Computed values

Q: What does r2SCAN meta-GGA give for antiferroelectric potassium cyanide?
A: The cell volume per atom is 22.6 A^3/atom.

Q: What does DFT-LDA give for CsNaPdSe2 (Imm2, no. 44)?
A: The cell volume per atom is 27.1 A^3/atom.

Q: What does rigid-ion Morse (force field) give for GeO4Si (Pmmm, no. 47)?
A: The cell volume per atom is 8.9 A^3/atom.

Task: estimate the MACE-MPA-0 (machine-learned potential) result for Hf2OZr (Cc, no. 9).
Answer: cell volume per atom 17.5 A^3/atom

Task: estimate the HSE06 hybrid DFT result for CoW (Pmma, no. 51).
Answer: cell volume per atom 12.7 A^3/atom

Task: estimate the GGA-PBEsol result for PdPtSi4V6 (Pm, no. 6).
Answer: cell volume per atom 13.2 A^3/atom

Q: What does GGA-PBEsol give for lithium aluminum diselenide (Pmm2, no. 25)?
A: The cell volume per atom is 22.6 A^3/atom.

Q: What does MACE-MPA-0 (machine-learned potential) give for Pb3Se4 (Pbam, no. 55)?
A: The cell volume per atom is 31.7 A^3/atom.